| Compound | Case | Theory | Remark | Result |
|---|---|---|---|---|
| shorted capacitor of tetragonal (P42/nmc) HfO2 (100) between O-ended RuO2(100) electrodes | 8 cation planes thick, clamped to the polar phase's lattice, pseudocubic indices, fourfold axis in the plane along the polar phase's long axis, rutile RuO2 strained to fit the film, abrupt single-domain model | TASK on r2SCAN+rVV10 geometries | not checked against measurements; the film's middle turned polar; an electrode reconstructed | out-of-plane electric field in the film (magnitude) 0.4 MV/cm |
| short-circuited metal-ferroelectric-metal capacitor of P4mm BaTiO₃(001) with NiO₂-terminated LaNiO₃(001) as the metal | ferroelectric thickness 17 cation layers, BaO terminal planes, cubic perovskite LaNiO₃ contacts strained to match the film, ideally abrupt interfaces, one domain | PBEsol in Quantum ESPRESSO on r2SCAN+rVV10 geometries | not checked against measurements; sensitive to spin; a band edge is near the Fermi level in r2SCAN+rVV10, so carriers may spill into the film | out-of-plane electric field in the film (negative if it opposes the polarization) -1.6 MV/cm |
| Pt(111)/w-Al₀.₆₇Sc₀.₃₃N(0001)/Pt(111) capacitor in short circuit | t = 8 cation planes, chain-ordered alloy with zigzag chains of the less abundant cation, fcc Pt lattice-matched to the film by strain, abrupt single-domain model, top interface with a complete Ga layer in place of the film's outermost cations, P away from the top interface | LDA on r2SCAN+rVV10 geometries | not checked against measurements | out-of-plane electric field in the film (negative if it opposes the polarization) 3.0 MV/cm |
| a shorted capacitor of tetragonal (P42/nmc) HfO2 (100) between Ir(110) electrodes | 8 cation planes thick, clamped to the polar phase's lattice, pseudocubic indices, fourfold axis in the plane along the polar phase's long axis, fcc Ir strained to fit the film, abrupt single-domain model | r2SCAN+rVV10 | not checked against measurements | out-of-plane electric field in the film (magnitude) 0.2 MV/cm |
| a shorted capacitor of polar (Pca21) Hf0.5Zr0.5O2 (001) on Ti-ended TiN(111) and under Ta-ended TaN(111) | 8 cation planes thick, ordered alloy, rock-salt TiN and rock-salt TaN strained to fit the film, abrupt single-domain model, polarization counted from cubic fluorite, polarized away from the top interface | LDA on r2SCAN+rVV10 geometries | not checked against measurements; an electrode reconstructed; the film became distorted at an interface | out-of-plane electric field in the film (negative if it opposes the polarization) -3.0 MV/cm |
| short-circuited metal-ferroelectric-metal capacitor of P4mm PbTiO₃(001) with NbO₂-terminated SrNbO₃(001) as the metal | 17 cation planes thick, ending in PbO, cubic perovskite SrNbO3 strained to fit the film, started as one domain, polarity named as it started | r2SCAN+rVV10 | not checked against measurements; the film split into two opposed domains, so its polarization and field are only means; the relaxation didn't fully converge; sensitive to the k-mesh; sensitive to spin; carriers spilled into the film in r2SCAN+rVV10, so barriers and fields reflect a pinned band edge, not the interface; rough, as the potential in the film isn't linear | out-of-plane electric field in the film (negative if it opposes the polarization) -0.6 MV/cm |
| W/o-Hf₀.₅Zr₀.₅O₂/W stack in short circuit ((001)-oriented Pca2_1 film, (110)-oriented metal) | bcc W strained to fit an ordered-alloy film of 8 cation layers, sharp interfaces, single domain, P defined relative to cubic fluorite, top-electrode interface with 100% Al substitution in the outermost cation layer and 1/2 O removed per substituent, poled toward the top electrode | r2SCAN+rVV10 | not checked against measurements | out-of-plane electric field in the film (negative if it opposes the polarization) 0.6 MV/cm |
| a shorted capacitor of polar (Pca21) HfO2 (001) between Mo(110) electrodes | 8 cation planes thick, bcc Mo strained to fit the film, abrupt single-domain model, polarization counted from cubic fluorite, with 1/2 O added and 1/2 H added for each outermost cation at its top interface, polarized toward the top interface | TASK on r2SCAN+rVV10 geometries | not checked against measurements | out-of-plane electric field in the film (negative if it opposes the polarization) -0.9 MV/cm |
| (001)-oriented ferroelectric KNbO₃ film (P4mm) sandwiched between short-circuited cobalt-terminated CoAl(001) electrodes | 16 cation planes thick, ending in NbO2 below and KO above, CsCl-type CoAl strained to fit the film, abrupt single-domain model, polarized toward the top interface, reached by spontaneous reversal from the opposite polarity | LDA on r2SCAN+rVV10 geometries | not checked against measurements; sensitive to the k-mesh; carriers spilled into the film in r2SCAN+rVV10, so barriers and fields reflect a pinned band edge, not the interface | out-of-plane electric field in the film (negative if it opposes the polarization) -1.5 MV/cm |
| short-circuited TiN(111)/Hf₀.₅Zr₀.₅O₂(001)/TiN(111) capacitor with a polar Pca2_1 film and Ti-terminated electrodes | abrupt-interface monodomain model, ordered alloy 8 cation planes thick, TiN (rock salt) epitaxially strained to the film, P vs. cubic fluorite, added F coverage of 1/2 per outermost cation at the upper interface, P toward the lower interface | RPBE on r2SCAN+rVV10 geometries | not checked against measurements | out-of-plane electric field in the film (negative if it opposes the polarization) -1.5 MV/cm |
| a shorted capacitor of wurtzite ZnO (0001) between N-ended WN(0001) electrodes | 8 cation planes thick, NiAs-type WN strained to fit the film, abrupt single-domain model | LDA on r2SCAN+rVV10 geometries | not checked against measurements; an electrode reconstructed; a band edge is near the Fermi level in r2SCAN+rVV10, so carriers may spill into the film | out-of-plane electric field in the film (negative if it opposes the polarization) 1.4 MV/cm |
| W(110)/w-Al₀.₆₇Sc₀.₃₃N(0001)/W(110) capacitor in short circuit | 8 cation planes thick, ordered alloy with zigzag chains of the rarer cation, bcc W strained to fit the film, abrupt single-domain model, with 2/3 N added for each outermost cation at its top interface, polarized toward the top interface | r2SCAN+rVV10 | not checked against measurements | out-of-plane electric field in the film (negative if it opposes the polarization) 6.3 MV/cm |
| shorted capacitor of monoclinic (P21/c) HfO2 (001) between RuAl(110) electrodes | 8 cation planes thick, clamped to the polar phase's lattice, twofold axis a along the polar phase's long axis, CsCl-type RuAl strained to fit the film, abrupt single-domain model | TASK on r2SCAN+rVV10 geometries | not checked against measurements | out-of-plane electric field in the film (magnitude) 0.5 MV/cm |
| tetragonal P4mm BaTiO₃(001) ferroelectric capacitor with Pd(001) electrodes under short-circuit boundary conditions | BaO-terminated film of 17 cation planes between fcc Pd electrodes strained to fit it, abrupt single-domain | self-consistent HSE06 on r2SCAN+rVV10 geometries | not checked against measurements; a hybrid is unreliable in the metal | out-of-plane electric field in the film (negative if it opposes the polarization) -0.9 MV/cm |
| short-circuited Ti(0001)/wurtzite Al₀.₈₆Sc₀.₁₄N(0001)/Ti(0001) capacitor | 8 cation monolayers, zigzag-chain minority-cation order, hcp Ti epitaxially strained to the film, single-domain state | r2SCAN+rVV10 | not checked against measurements; an interface reacted | out-of-plane electric field in the film (negative if it opposes the polarization) 6.4 MV/cm |
| tetragonal P4mm BaTiO₃(001) ferroelectric capacitor with Pt(001) electrodes under short-circuit boundary conditions | BaO-terminated, 17 cation planes thick, fcc Pt electrodes lattice-matched to the film, sharp monodomain model, top interface's terminal cations fully replaced by Sr, P pointing down, away from the top interface | TASK on r2SCAN+rVV10 geometries | not checked against measurements | out-of-plane electric field in the film (negative if it opposes the polarization) 0.9 MV/cm |